TaNbGe(001) surface (#62), 4.2-Å-thick slab by HSE03 (remark: doubtful: it includes the strain energy of another functional's geometry) -> surface energy per unit area 2.35 J m⁻²
ZrPdGe(010) surface (#62), 7.9-Å-thick slab by MACE-MPA-0+D3(BJ) (machine-learned potential) -> surface energy per unit area 2.52 J m⁻²
MnNiCu2(100) surface (#139), 5.3-Å-thick slab by HSE12s (remark: doubtful: it includes the strain energy of another functional's geometry) -> surface energy per unit area 1.28 J m⁻²
TaH2 (Fm-3m), (111) surface, 20.8 Å film by MACE-MPA-0 (machine-learned potential) -> surface energy per unit area 1.05 J m⁻²
Sc3AsTe3(010) surface (#11), 9.9-Å-thick slab by MS-PBEl (remark: doubtful: it includes the strain energy of another functional's geometry) -> surface energy per unit area 0.62 J m⁻²
Ti2InN(11-20) surface (#194), 6.1-Å-thick slab by r²SCAN+SOC (remark: doubtful: it includes the strain energy of another functional's geometry) -> surface energy per unit area 1.86 J m⁻²
Sn4GeTe5(11-20) surface (#166), 8.8-Å-thick slab by DFT-PBEsol -> surface energy per unit area 0.32 J m⁻²
BaNi2Ga2 (I4/mmm), (100) surface, 8.3 Å film by HSEsol (remark: doubtful: it includes the strain energy of another functional's geometry) -> surface energy per unit area 0.98 J m⁻²
Ta2NbMo5(100) surface (#139), 6.7-Å-thick slab by DFT-PBEsol -> surface energy per unit area 3.14 J m⁻²
La2Rh2Au (Cmmm), (110) surface, 11.4 Å film by DFT (r2SCAN) -> surface energy per unit area 1.16 J m⁻²
MoSi2 (Pnma), (001) surface, 4.2 Å film by PET-OMAD-S (machine-learned potential) -> surface energy per unit area 2.70 J m⁻²
Ta5Ru(110) surface (#123), 4.5-Å-thick slab by PET-OMat-S (machine-learned potential) -> surface energy per unit area 2.40 J m⁻²